Calculated properties

At the HSE06 level, potassium niobium tungsten selenide (KNbW2Se6) (#189) shows a calculated electronic band gap of 1.59 eV.

At the r2SCAN level, PmHO (#166) (remark: 4f levels left out) shows a calculated electronic band gap of 3.21 eV.

At the HSE06 level, gold scandium fluoride (AuScF4) (#74) shows a calculated electronic band gap of 2.58 eV.

At the PBE level, cesium praseodymium telluride (CsPrTe2) (#166) (remark: 4f levels left out) shows a calculated electronic band gap of 1.31 eV.